{"compound": "Na3Bi2InS6", "space_group": "C2/m, no. 12", "method": "r²SCAN", "quadrupole coupling size (In) [MHz]": 19.7, "highest NQR line (In) [MHz]": 3.24}
{"compound": "SrIn", "space_group": "Pmma", "method": "r²SCAN", "width of hyperbolic range [eV]": 0.03, "mean interband ε2 from 800 to 2500 nm": 30}
{"compound": "ZrCo6Ga5", "space_group": "Cmmm, no. 65", "method": "r²SCAN", "volume [Å³/atom]": 12.4}
{"compound": "CsAgCu2S2", "space_group": "C2/m, no. 12", "method": "r²SCAN+rVV10", "energy above hull [meV/atom]": 42, "cohesive energy [eV/atom]": 3.62, "density [g/cm³]": 4.38}
{"compound": "Ca4RhPd", "space_group": "C2/c, no. 15", "method": "r²SCAN", "mean Bader basin volume (Ca) [Å³]": 18.1, "mean Bader basin volume (Rh) [Å³]": 40.3, "mean Bader basin volume (Pd) [Å³]": 52.0}
{"compound": "La2Pt4SnSb3", "space_group": "P-4m2, no. 115", "method": "r²SCAN", "states at the Fermi level per eV per atom of its element (La 5d)": 0.52, "states at the Fermi level per eV per atom of its element (La 4f)": 0.12, "states at the Fermi level per eV per atom of its element (Pt 5d)": 0.26, "states at the Fermi level per eV per atom of its element (Sn 5s)": 0.11, "states at the Fermi level per eV per atom of its element (Sn 5p)": 0.32, "states at the Fermi level per eV per atom of its element (Sb 5s)": 0.051}
{"compound": "Mg8CoSn2", "space_group": "C2/m, no. 12", "method": "r²SCAN", "resistivity times mean free path along worst axis [×10⁻¹⁶ Ω m²]": 35.3}
{"compound": "CaZnGaAl2", "space_group": "I4mm, no. 107", "method": "r²SCAN", "formation energy [eV/atom]": -0.41}